First-principles data

At the DFT-HSE06 level, a (010) surface slab of CaMgSi (about 9 Å thick) shows an electron affinity of 2.77 eV. According to DFT-PBE, a (001) slab of monoclinic ordered Ge0.5Sn0.5O2 [No. 14] (10.3 Å film) has an electron affinity of 6.10 eV.